VASP (RPBE) predicts that Ni(111) at 150 °C has a minimum exchange energy with the second layer of 0.00 eV, an adsorption energy of CO of -1.50 eV, a ν_C–O (on-top CO) of 2046 cm^-1 and a θ_CO of 0.50 ML.
Our DFT code (PBE) predicts that the Pt3Sn/Ru/Pt(111) slab strained by +1% and held at 150 °C has a minimum exchange energy with the second layer of 0.54 eV, an adsorption energy of CO of -1.24 eV and a ν_C–O (on-top CO) of 2054 cm^-1.
RPBE gives Os/Ru(0001) (ε = +1.6%, T = 35 °C, p = 10 Pa) a minimum exchange energy with the second layer of -0.17 eV and a barrier for the reaction of OH with atomic hydrogen of 0.80 eV.
VASP (RPBE) gives Pt3In-covered Re(0001) subjected to +2% strain at T = 250 °C a minimum exchange energy with the second layer of 1.17 eV, an adsorption energy of CO of -0.859 eV, a νM–CO (atop) of 427 cm^-1 and a ν_C–O (on-top CO) of 2047 cm^-1.
Our DFT code (PBE) predicts that Pt3Ge-covered Ru(0001) subjected to −2% strain at T = 150 °C has a minimum exchange energy with the second layer of 0.95 eV, a νM–CO (atop) of 462 cm^-1, a ν_C–O (on-top CO) of 2068 cm^-1, a desorption temperature of 303 K and a θ_CO of 0.21 ML.
Our DFT code (PBE) gives Os(0001) at +2% strain, 38 °C, 100 Pa a minimum exchange energy with the second layer of 0.00 eV and a barrier for the reaction of OH with atomic hydrogen of 0.86 eV.
Our DFT code (PBE) predicts that Pt/Ru(0001) (ε = −1.5%, T = 300 °C, p = 100 Pa) has a minimum exchange energy with the second layer of 0.48 eV, an activation energy for O + H of 0.65 eV, a barrier for the reaction of OH with atomic hydrogen of 0.25 eV and a base-10 logarithm of the cleaning time in seconds of -5.01.